optB88-vdW//rev-vdW-DF2 run on HCOOH(a) → COOH(a) + H(a) on Ir(111) precovered with 1.9 hexafluoroacetylacetonato ligands/nm², 1.61 nm² cell, hfac: hexafluoroacetylacetonate (remark: the same calculation in rev-vdW-DF2 missed its lab check on clean surfaces' barriers; any barrier to entering the layer is left out) finished: ETS − E(gas-phase reactant) = -0.07 eV
RPBE//rev-vdW-DF2 run on the reaction chd* → cyclo[CH2CHCHCHCHCH]* + H* on Ru(0001) precovered with 4.9 C2H5 per nm², 1.02 nm² cell, chd: 1,3-cyclohexadiene (remark: the layer has a lower arrangement that the search missed; the layer rearranges into a higher form than its reference, and a lower one may exist; the search may have missed a lower arrangement of the layer; any barrier to entering the layer is left out) finished: ETS − E(gas-phase reactant) = 2.02 eV
rev-vdW-DF2 run on the reaction Rh(cod)(Cp)* → Rh(cyclo[CCHCHCHCH])(cod)* + H* on Rh(111) precovered with 7.6 O per nm², 1.57 nm² cell, cod: 1,5-cyclooctadiene (remark: this method missed its lab check on clean surfaces' barriers; the layer has a lower arrangement that the search missed; the layer rearranges into a higher form than its reference, and a lower one may exist; the search may have missed a lower arrangement of the layer; any barrier to entering the layer is left out) finished: ETS − E(gas-phase reactant) = -0.80 eV
r2SCAN+rVV10//rev-vdW-DF2 run on dissociation of adsorbed N2O into adsorbed NO and N on CH2CHCHCH2-precovered Mo(110) (1.8 CH2CHCHCH2 per nm²), surface cell area 1.12 nm² (remark: the same calculation in rev-vdW-DF2 missed its lab check on clean surfaces' barriers; the layer has a lower arrangement that the search missed; the layer rearranges into a higher form than its reference, and a lower one may exist) finished: ETS − E(gas-phase reactant) = -2.62 eV